r2SCAN+rVV10 predicts that LiAg2TaTe4 (I222, No. 23) has a net magnetic moment of 0.00 μB per atom. r2SCAN+U linear response predicts that CoFeF6 (P2_1/c, No. 14) (transition: Néel) has a mean-field Néel temperature by linear response of 513 K, a Curie-Weiss temperature by linear response of -464 K, a magnon bandwidth by linear response of 73 meV and a magnon speed by linear response of 20.9 km/s. r2SCAN+rVV10 predicts that MnGeTe3 (Cc, No. 9) has a net magnetic moment of 0.00 μB per atom. r²SCAN gives CaIBr (I4/m, No. 87) a density of 3.27 g/cm³, an energy above competing phases of 11 meV/atom and a cohesive energy of 3.64 eV/atom. r²SCAN gives KAgCdTe2 (I-4m2) a volume of 31.6 Å³ per atom. r²SCAN gives GdB9 (Pm-3m) a computed band gap of 0.00 eV. HSE06 gives K2MoO2S2 (C2/c, No. 15) a computed band gap of 2.79 eV. r²SCAN gives Yb3Mg3GaAl2 (P-62m, No. 189) a shear modulus of 20 GPa and a Young's modulus of 53 GPa. Experimentally, Bi2O3 (monoclinic, P21/c) has a cohesive energy of 3.573 eV per atom (0 K). Experimentally, Bi2O3 (α (bismite), P21/c) has a density of 9.37 g/cm³ (calculated from unit cell, X-ray density). r2SCAN+rVV10 gives Bi2O3 (P-3m1, No. 164) a density of 10.22 g/cm³ and a cohesive energy of 3.98 eV/atom. r²SCAN predicts that AuCu3-type YIn3 (spin-restricted) has a shear modulus of 26 GPa and a Young's modulus of 68 GPa. PBEsol predicts that LaAcCu2Te4 (C2/m, No. 12) has a volume of 29.9 Å³ per atom. HSE06 gives Si2NHCl6 (Cm) a computed band gap of 6.76 eV. r²SCAN gives Ta3ReS6 (Pm) a shear modulus of 60 GPa and a Young's modulus of 152 GPa. r²SCAN gives KWSbO6 (P4/nmm, No. 129) a volume of 13.0 Å³ per atom. r2SCAN+D4 predicts that SbOCl3 (P-1, No. 2) has a net magnetic moment of 0.00 μB per atom. PBE predicts that ScNiC2 (P4/nmm, No. 129) has a formation energy of -0.29 eV per atom. r²SCAN gives CaMg3Zn2P4 (P-3m1, No. 164) a formation energy of -0.83 eV per atom. r²SCAN predicts that KPd3 (Pm-3m, No. 221) has a formation energy of 0.33 eV per atom. r²SCAN predicts that Cs2AgCuO2 (Imm2, No. 44) has a computed band gap of 1.39 eV. r²SCAN predicts that KPbAs (P6_3/mmc, No. 194) has a density of 6.23 g/cm³, an energy above competing phases of 171 meV/atom and a cohesive energy of 2.48 eV/atom. r²SCAN gives K2Ge4Se4S5 (P1, No. 1) a net magnetic moment of 0.00 μB per atom. Experiment gives AlPO4 (phase not stated) an optical gap of 8.1 eV. an optimally tuned hybrid gives berlinite (AlPO4) (P3_121, No. 152) a computed band gap of 10.18 eV. r2SCAN+U fit to orders, Monte Carlo gives Rb2Fe4O7 (P-31m, No. 162) a Néel temperature by the fit to orders of 714 K. r²SCAN gives CaSb2O6 (P6_3/mcm, No. 193) a net magnetic moment of 0.00 μB per atom.